Calculated properties

HSE06+D3(BJ) run on V2Se (P4/nmm, No. 129), +1.6% [001] uniaxial strain finished: density of states within about 0.2 eV of the Fermi level = 0.467 states/eV per atom
DFT (r2SCAN) run on ScCuF6 (R-3m, No. 166) (remark: doubtful) finished: hole mass (harmonic mean over directions) = 1.415 m_e